Calculated properties

Within RPBE on rescaled r2SCAN geometries (VASP), W on Al's site at the coherent twin boundary on (111) in Al3Sc (Pm-3m) (a mirror twin, relative to its site in the bulk) (remark: not checked against measurements) is found to have a site energy ΔE with a coordination shell of 8 Al and 4 Sc, 0.0 Å from the central plane of the planar defect of -0.088 eV and a site energy ΔE with a coordination shell of 8 Al and 4 Sc, 2.3 Å from the central plane of the planar defect of -0.034 eV.